SrAuBiSe3(010) surface (P2_1/m, #11), 12.2 Å film
functional: HSE06 hybrid DFT
electron affinity: 4.00 eV

Ge2Sb2SeTe4(010) surface (Cm, #8), 5.9 Å film
functional: DFT (PBEsol)
electron affinity: 3.86 eV

BiF3 (Pnma), (100) surface, 16.3 Å film
functional: r2SCAN meta-GGA
electron affinity: 2.74 eV

silver aluminium sulfide(11-20) surface (R-3m, #166), 12.3 Å film
functional: DFT (PBEsol)
electron affinity: 4.19 eV

arsenic(III) oxide, isolated sheet
functional: r2SCAN meta-GGA
electron affinity: 2.11 eV

FrZnBi(11-20) surface (P-6m2, #187), 7.0 Å film
functional: r2SCAN meta-GGA
electron affinity: 2.61 eV

Pb2SnS3(010) surface (Pmmn, #59), 18.6 Å film
functional: revTPSS
electron affinity: 3.03 eV

Hg3STe2 (I-4m2), (100) surface, 4.5 Å film
functional: HSE06 hybrid DFT
electron affinity: 3.87 eV

Ga2BN2P(100) surface (Imm2, #44), 6.4 Å film
functional: PBEsol+D3(BJ)
electron affinity: 3.53 eV

CsAgTeS3(001) surface (P2_1/c, #14), 4.1 Å film
functional: HISS+SOC
electron affinity: 3.66 eV

MgSnGe2O6(001) surface (C2/c, #15), 10.7 Å film
functional: DFT (PBEsol)
electron affinity: 3.50 eV

Mg2Cd2S3Se (Cm), (010) surface, 8.2 Å film
functional: PBEsol+D3(BJ)
electron affinity: 3.85 eV

Zn4SSe2Te(11-20) surface (R3m, #160), 10.0 Å film
functional: vdW-DF3-opt2
electron affinity: 4.16 eV

scheelite-type calcium molybdate(001) surface (I4_1/a, #88), 5.7 Å film
functional: r2SCAN meta-GGA
electron affinity: 3.63 eV

YTaN2O(010) surface (Pmc2_1, #26), 12.2 Å film
functional: DFT (PBEsol)
electron affinity: 3.08 eV

BaNiO2(100) surface (Cmcm, #63), 11.3 Å film
functional: r²SCAN+rVV10
electron affinity: 2.61 eV

YInI6, neutral Y vacancy in a sheet, 32-atom cell
functional: DFT (PBEsol)
electron affinity: 5.65 eV

Ge5S2Se2Te (Cm), (010) surface, 5.9 Å film
functional: HISS+SOC
electron affinity: 4.09 eV

beta-YF3-type gadolinium fluoride(010) surface, 10.4 Å film
functional: HSE06 hybrid DFT
electron affinity: 1.54 eV

β-strontium cyanamide(10-10) surface (R-3m, #166), 5.7 Å film
functional: r2SCAN meta-GGA
electron affinity: 2.61 eV

BeCN2(100) surface (I-4m2, #119), 11.8 Å film
functional: HSE06 hybrid DFT
electron affinity: 1.59 eV

Nb2Mo2S3Se5 (Cm, #8), isolated sheet, 1 layer
functional: DFT-LDA
remark: doubtful
electron affinity: 5.89 eV

SnHg3Se4(010) surface (Pmn2_1, #31), 15.0 Å film
functional: rev-vdW-DF2
electron affinity: 3.84 eV

CsScS2(11-20) surface (R3m, #160), 17.2 Å film
functional: r2SCAN meta-GGA
electron affinity: 1.83 eV

Ta2SnO6(010) surface (C2/m, #12), 5.8 Å film
functional: DFT (PBEsol)
electron affinity: 3.15 eV

Ca2VO4 (Pbam), (010) surface, 9.2 Å film
functional: r2SCAN meta-GGA
electron affinity: 1.76 eV

CsRbCd2P2(11-20) surface (P-3m1, #164), 11.0 Å film
functional: r2SCAN meta-GGA
electron affinity: 2.55 eV

CaAl2O4 (P21/m), (010) surface, 5.7 Å film
functional: DFT (PBEsol)
electron affinity: 1.65 eV

Na2AgAsS4(100) surface (I-4, #82), 3.5 Å film
functional: DFT-LDA
electron affinity: 4.09 eV

TlHfS2Cl(100) surface (P2_1/m, #11), 16.0 Å film
functional: DFT (PBEsol)
electron affinity: 4.24 eV

Cu2GeS2Te(100) surface (Imm2, #44), 7.8 Å film
functional: r2SCAN meta-GGA
electron affinity: 4.58 eV

Cs2AgAuTe2(11-20) surface (P-6m2, #187), 4.7 Å film
functional: DFT-LDA
electron affinity: 1.55 eV